Within MACE-MPA-0 (machine-learned potential), rhombohedral ScAlO$_3$ (R3m, no. 160) is found to have an elastic tensor component C$_{11}$ of 252.5 GPa, an elastic tensor component C$_{12}$ of 80.60 GPa, an elastic tensor component C$_{13}$ of 5.30 GPa, an elastic tensor component C$_{33}$ of 203.1 GPa and an elastic tensor component C$_{44}$ of -337.5 GPa.